Simulation summary

DFT-r2SCAN predicts that Si(110) contacted by HfGe has a specific interface energy γi of 0.488 J/m^2.
r2SCAN+rVV10 gives Ba₂MgWO₆(100) covered by LiF(100) a separation work of 1.32 J/m^2, a minimum atom–atom distance between film and substrate of 2.01 angstrom and an interface dipole of -0.511 eV.
r2SCAN+rVV10 gives Cu₃VS₄(110) covered by rhombohedral LaAlO₃(10-14) a separation work of 1.03 J/m^2, a minimum atom–atom distance between film and substrate of 1.94 angstrom and an interface dipole of 0.302 eV.
r2SCAN+rVV10 gives P42/mmc PtS(100) on P63mc InN(0001)A a separation work of 1.93 J/m^2, a minimum atom–atom distance between film and substrate of 1.60 angstrom and an interface dipole of 0.491 eV.
r2SCAN+rVV10 predicts that trigonal SiO₂(10-10) covered by Sr₂B₂O₅(101) has a minimum atom–atom distance between film and substrate of 1.62 angstrom.
r2SCAN+rVV10 predicts that CaSb₂O₆(11-20) covered by Ti(0001) (remark: this method failed a lab check: work of separation) has a separation work of 5.55 J/m^2.
r2SCAN+rVV10 with HSE06 band edges predicts that a film of Sm₂O₂S(01-11) on RbLaO₂(10-14), fit 2 (remark: 4f levels left out) has a band offset VBM(Sm₂O₂S) − VBM(RbLaO₂) of 0.414 eV and a band offset CBM(Sm₂O₂S) − CBM(RbLaO₂) of -0.399 eV.
r2SCAN with HSE06 band edges predicts that a CaGa gate electrode on ZrO₂ (remark: a learned potential made the glass; doubtful) has a p-type barrier height of 4.42 eV.
DFT-r2SCAN predicts that La6Al3S14 (P3) has a mass of Al taken up in step 1 relative to initial sample mass of 0.7 %.
r2SCAN+rVV10 predicts that K₂Te(111) covered by Ca(111) (remark: this method failed a lab check: work of separation) has a separation work of 0.227 J/m^2.
DFT-r2SCAN predicts that Al1 W1 (P4/nmm) has a ρ_calc of 11.41 g/cm3, a formation energy with respect to competing phases of 27 meV per atom, a cohesive energy Ec of 5.90 eV/atom and a density of states at the Fermi level of 0.40 per eV per atom.
r2SCAN+rVV10 with HSE06 band edges gives a film of ZrOS(100) on SrMg₂Sb₂(0001) a band offset VBM(ZrOS) − VBM(SrMg₂Sb₂) of -2.27 eV and a band offset CBM(ZrOS) − CBM(SrMg₂Sb₂) of -0.0862 eV.